Calculated properties

At the TASK level, a near-interface oxygen vacancy in the a-HfO2/a-In3GaZn2O8 stack with 2 Al substituted for 2 Hf next to the vacancy (in the amorphous HfO2, 0.1 Å away from interface 1) (remark: one site in one model; one charge is only metastable; a nearby site is lower; a lower state of another sort isn't counted; includes a wider rearrangement of the stack; the same calculation in HSE06 missed its lab check) shows a +2/0 CTL referenced to the VBM of amorphous In3GaZn2O8 of -0.05 eV.
According to TASK, W substituting for In, with H added, near the a-Al2O3/a-In3GaZn2O8 interface (in the amorphous In3GaZn2O8, 2.5 Å away from interface 1) (remark: one site in one model; one charge is only metastable; includes a wider rearrangement of the stack; its depth differs with its charge; the same calculation in HSE06 missed its lab check) has a +4/+3 CTL referenced to the VBM of amorphous In3GaZn2O8 of 3.31 eV.